Calculated properties

| compound | space group | method | magnetic moment per atom [μB per atom] |
|---|---|---|---|
| K3SbSe4 | I-43m | GGA-PBE | 0.00 |